Calculated properties

orthorhombic HfAuIn (Cmcm, orthorhombic); PBEsol (remark: without LO-TO splitting); highest Γ-point phonon frequency 166 cm-1
orthorhombic TaMoSi (Ima2, orthorhombic); PET-OMat-S (machine-learned potential) (remark: without LO-TO splitting); highest Γ-point phonon frequency 439 cm-1
Pt3Pd7 (C2/m); EAM (force field) (remark: without LO-TO splitting); highest Γ-point phonon frequency 210 cm-1
tetragonal NiAsO4 (I41md, tetragonal); MACE-MPA-0 (machine-learned potential) (remark: without LO-TO splitting); highest Γ-point phonon frequency 709 cm-1
hexagonal WMo2CrN4 (P-6m2, hexagonal); PBEsol (remark: without LO-TO splitting); highest Γ-point phonon frequency 648 cm-1
monoclinic Fr2Tl3I5 (C2/m, monoclinic); PET-MAD-S 1.6 (machine-learned potential) (remark: without LO-TO splitting); highest Γ-point phonon frequency 73 cm-1
tetragonal ZnIn2SnSb4 (I-42m, tetragonal); PET-MAD-S 1.6 (machine-learned potential) (remark: without LO-TO splitting); highest Γ-point phonon frequency 190 cm-1
LaAu3Al3 (Pmmn); PET-OMat-S (machine-learned potential) (remark: without LO-TO splitting); highest Γ-point phonon frequency 325 cm-1